When PrRhNiGeSb (P4/nmm, no. 129) is calculated with PBEsol, the ΔEf is -0.78 eV per atom.
When Au2In2Sb (P3m1, no. 156) (under an applied pressure of 3 GPa) is calculated with HSE06, the calculated energy band gap is 0.00 eV.
We ran r2SCAN+rVV10 on TiMo3S2Se4Te2 (P3m1, no. 156) and found that its DOS within ~0.4 eV of EF is 0.223 states/eV per atom, its spin polarization ratio near the Fermi energy is 25.14 % and its largest local spin magnetic moment μ_spin is 0.840 Bohr magnetons.
We ran PBEsol on Mg2IrRhZn4 (Amm2) and found that its wavenumber of the lowest-lying optical phonon at the Brillouin zone centre (negative if imaginary) is 55.12 cm⁻¹.
When AuCd2InSe4 (I-42m, no. 121) is calculated with PET-OMAD-S+D3(BJ) (machine-learned potential), the volume per atom is 26.8 Å³ per atom.
We ran optB88-vdW on PtPd2In (P4/mmm, no. 123) and found that its elastic tensor component C13 is 139.4 GPa, its elastic tensor component C33 is 180.9 GPa, its elastic tensor component C44 is 67.27 GPa, its Hill-averaged Poisson ratio is 0.374, its longitudinal sound velocity vl (polycrystalline) is 4.029 km/s and its shear sound speed (polycrystalline) is 1.808 km/s.
We ran PBEsol on full-Heusler MnCo2Al ((001) plane strained biaxially by +1.5%) and found that its DOS within ~0.2 eV of EF is 0.563 states/eV per atom, its mean Fermi velocity ⟨vF⟩ is 1.520 10⁵ m/s, its spin polarization ratio near the Fermi energy is 80.19 %, its largest local spin magnetic moment μ_spin is 2.618 Bohr magnetons, its magnetocrystalline anisotropy energy (MAE, easy axis positive) is -0.028 meV atom⁻¹ and its uniaxial magnetocrystalline anisotropy constant Ku (positive for easy axis) is -0.405 MJ/m³.
When Cs4Ag2AsSb (Amm2) is calculated with PBEsol (remark: doubtful), the me* is 0.43 m_0.